Computed values

YCuIn5 (space group P4/mmm, no. 123) / DFT-LDA (remark: without LO-TO splitting) / top optical phonon: 189 cm⁻¹
Nb3CN2 (space group Amm2, no. 38) / vdW-DF2 / volume: 12.5 Å³ per atom